Computed values

When one Si atom on free-standing monolayer h-BN with a four-atom hole (one B and its three neighbours) (at the transition state for passing through) is calculated with r²SCAN+rVV10 (remark: bonds of the sheet break open; within the noise), the wavenumber of the guest's 3rd highest vibration in the harmonic approximation (sheet immobilized) is 81 cm^-1.
When a single H$_{2}$S molecule on freestanding graphene with a pore formed by removing two fused rings (ten carbons) and capping each of the 8 edge atoms with one H (translocation transition state) is calculated with r²SCAN+rVV10 (remark: a lower path may be missing), the harmonic frequency of the adsorbate's highest mode (frozen substrate) is 2715 cm^-1, the wavenumber of the guest's 2nd highest vibration in the harmonic approximation (sheet immobilised) is 2688 cm^-1, the wavenumber of the guest's 3rd highest vibration in the harmonic approximation (sheet immobilized) is 1202 cm^-1, the ν$_{harm}$ of the permeant's 4th highest vibration with the membrane immobilised is 287 cm^-1, the ν$_{harm}$ of the permeant's 5th highest vibration with the membrane immobilised is 249 cm^-1 and the ν$_{harm}$ of the permeant's 6th highest vibration with the membrane immobilised is 183 cm^-1.
When F/1H-WSe$_{2}$ (one F atom, pristine free-standing monolayer) (in its as-landed position) is calculated with r²SCAN+rVV10 (remark: within the noise), the wavenumber of the guest's 2nd highest vibration in the harmonic approximation (sheet immobilised) is 88 cm^-1 and the wavenumber of the guest's 3rd highest vibration in the harmonic approximation (sheet immobilized) is 57 cm^-1.
We ran r²SCAN+rVV10 on one Br atom on free-standing monolayer H-phase MoS$_{2}$ with the closest cross-face pair of S vacancies (translocation transition state) (remark: bonds of the sheet break open; new bonds form within the sheet) and found that its harmonic frequency of the adsorbate's highest mode (frozen substrate) is 262 cm^-1 and its wavenumber of the guest's 2nd highest vibration in the harmonic approximation (sheet immobilised) is 249 cm^-1.